Formula & Symmetry & Functional & Remark & ΔH$_{f}$ [eV atom⁻¹] \\
\hline
CaPbO$_{2}$S & P4mm, No. 99 & HSE06 hybrid DFT & doubtful: it includes the strain energy of another functional's geometry & -1.52 \\